When Zr solute substituting for Ag at the edge dislocation with Burgers vector 1/2⟨110⟩ in cubic Ag (silver) (Fm-3m) (Burgers vector 1/2⟨110⟩, line along ⟨112⟩, glide plane (111), one defect per 9.9 Å of line) is calculated with PBEsol, the Zr nearest-neighbour distance at the dislocation core is 2.83 Å, the net charge of Zr at the dislocation core from Löwdin population analysis is -0.17 e, the separation between the most favourable binding site and the centre of the dislocation core is 6.3 Å and the Voronoi excess volume of its most favourable core site before segregation is 5.7 %.